compound & system & theory & remark & stable charge across the gap of In0.5Ga0.5As [e] \\
\hline
a Ga dangling bond (backed by three As) with added Cl near the interface of Al2O3 on In0.5Ga0.5As(110) & 0.8 Å into the In0.5Ga0.5As from interface 2, the lower (110) face of In0.5Ga0.5As against Al2O3 & HISS & one site in one model; shallow levels aren't counted; a lower structure may be missing; the passivant also bonds to other atoms; includes a wider rearrangement of the stack & 0.00 \\